First-principles data

crystal & symmetry & functional & ΔH_f [eV/atom] \\
\hline
BaMg₃Ga₂Ge₂O₁₀Cl₂ & C2 & HSE06 & -2.28 \\